compound & case & theory & remark & Zr 3d5/2 core-level shift with respect to the substrate line [eV] & initial-state part of BE(Zr 3d5/2) − BE(substrate Zr 3d5/2) [eV] & final-state contribution to the Zr 3d5/2 core-level shift relative to the substrate peak [eV] \\
\hline
hydroxylated monoclinic ZrO2(-111), with 4.5 bridging OH per nm² & Zr atom (in C6H17N2OZr; bonded to 2 N and O, and to 2 O of the surface) of the adsorbed product of the step O-Zr(NEtMe)3* + H2O → O-Zr(NEtMe)2(OH)* + HNEtMe (earlier: Zr(NEtMe)4 binds at O-H and loses NEtMe as HNEtMe), coverage 0.75 per nm² & r²SCAN ΔSCF on r²SCAN+rVV10 geometries & its lab check passed, but had no case like this; the product may have lower forms; less sure for a transition metal in a compound & -0.51 & -0.62 & 0.11 \\